Relaxed structures from a DFT study of the aqueous oxidation of the Si-As bond of SiH2(OH)-AsH2 (a cluster model of arsenic-doped silicon) by H2SO5; 3 further explicit waters, its parts already together, multistep oxidation

They can include metastable forms and fragments. Learned potentials proposed many of the starting structures.

The reactants' complex (1 As, 13 H, 9 O, 1 S and 1 Si atoms, singlet), relaxed in B3LYP-D4 in a continuum of water:
25
pbc="F F F"
O 1.376 0.237 -1.863
Si 2.434 -1.003 -1.484
As 1.536 -2.363 0.246
O 0.218 0.61 1.673
O 0.067 2.026 1.881
S -0.06 2.801 0.421
O 1.155 2.474 -0.313
O -0.164 4.166 0.876
O -1.267 2.266 -0.206
O -1.881 -1.765 -0.288
O -2.308 -0.251 1.968
O -1.233 0.136 -1.789
H 1.383 1.048 -1.296
H 2.535 -1.824 -2.713
H 3.754 -0.414 -1.148
H 2.256 -1.629 1.368
H 2.637 -3.405 0.075
H -0.717 0.283 1.813
H -0.237 0.058 -1.941
H -2.11 -1.31 0.559
H -1.043 -2.231 -0.097
H -2.954 0.462 1.832
H -2.538 -0.647 2.825
H -1.323 0.957 -1.217
H -1.517 -0.682 -1.18

The products' complex (1 As, 13 H, 9 O, 1 S and 1 Si atoms, singlet), relaxed in B3LYP-D4 in a continuum of water:
25
pbc="F F F"
O 0.973 -0.472 1.242
Si 0.617 -2.088 1.272
As -2.447 -2.219 0.392
O -0.589 -2.428 0.192
O 0.012 -1.871 -2.294
S 0.276 -0.312 -2.392
O -0.966 0.349 -1.961
O 1.381 -0.011 -1.464
O 0.609 -0.096 -3.782
O 1.722 2.736 -0.807
O -0.788 2.423 -0.336
O -0.815 1.45 2
H 1.204 -0.135 0.344
H 0.187 -2.386 2.651
H 1.787 -2.876 0.835
H -2.502 -2.917 1.752
H -2.373 -0.837 1.042
H -0.243 -2.138 -1.351
H -0.428 2.059 2.648
H 1.851 1.794 -1.053
H 2.262 2.87 -0.012
H 0.197 2.673 -0.478
H -0.935 1.634 -0.946
H -0.144 0.736 1.866
H -0.848 2.062 0.64

An intermediate (1 As, 13 H, 9 O, 1 S and 1 Si atoms, singlet), relaxed in B3LYP-D4 in a continuum of water:
25
pbc="F F F"
O -0.528 -2.203 -0.483
Si -1.847 -1.928 0.42
As -2.222 0.475 0.486
O -0.951 1.318 1.386
O 0.63 -0.6 2.066
S 1.978 -0.967 1.538
O 2.584 0.228 0.868
O 2.852 -1.427 2.619
O 1.796 -2.047 0.516
O 0.111 -0.403 -2.509
O 0.274 3.121 -0.282
O 1.685 1.218 -1.274
H 0.411 -2.151 -0.063
H -1.777 -2.346 1.83
H -3.055 -2.387 -0.29
H -2.214 1.126 -0.862
H -3.489 0.906 1.156
H -0.244 0.643 1.654
H 2.041 0.759 -0.413
H -0.147 -1.118 -1.883
H 0.551 -0.852 -3.247
H -0.394 3.493 -0.879
H -0.229 2.574 0.369
H 1.114 2.008 -0.957
H 1.072 0.562 -1.766

An intermediate (1 As, 13 H, 9 O, 1 S and 1 Si atoms, singlet), relaxed in B3LYP-D4 in a continuum of water:
25
pbc="F F F"
O -0.821 1.421 -0.833
Si -1.857 1.092 0.372
As -0.719 -0.081 2.175
O 0.881 0.557 2.524
O 2.373 -0.854 -1.571
S 1.063 -1.435 -1.846
O 0.105 -0.451 -2.385
O 1.102 -2.648 -2.644
O 0.53 -1.812 -0.4
O 1.349 3.181 -0.693
O 2.508 0.991 0.534
O -1.894 -2.747 -0.47
H 0.502 2.691 -0.77
H -2.952 0.165 0.024
H -2.29 2.35 1.004
H -1.412 0.117 3.486
H -0.583 -1.561 1.995
H -0.409 -2.199 -0.431
H -0.465 0.7 -1.441
H 2.182 1.823 0.114
H 1.158 3.922 -0.098
H 2.489 0.326 -0.188
H 1.463 0.667 1.698
H -1.926 -3.717 -0.492
H -2.376 -2.499 0.335

The products' complex (1 As, 13 H, 9 O, 1 S and 1 Si atoms, singlet), relaxed in B3LYP-D4 in a continuum of water:
25
pbc="F F F"
O 0.29 -1.034 -1.609
Si 0.824 -2.07 -0.458
As -2.522 -0.434 1.749
O -2.347 0.858 0.336
O 1.447 0.781 2.162
S 2.157 -0.34 1.556
O 2.908 0.032 0.356
O 0.978 -1.306 1.032
O 2.915 -1.133 2.503
O -0.219 2.195 0.448
O -2.317 -0.328 -1.937
O 1.473 1.361 -1.621
H 1.886 1.786 -2.388
H -0.231 -3.072 -0.253
H 2.132 -2.652 -0.811
H -3.499 0.452 2.515
H -1.324 0.12 2.504
H -2.373 0.387 -0.576
H 2.2 1.105 -1.014
H 0.352 1.764 1.125
H -1.457 1.415 0.385
H -2.9 -1.103 -1.954
H -1.396 -0.688 -1.909
H 0.745 -0.157 -1.75
H 0.276 2.062 -0.391
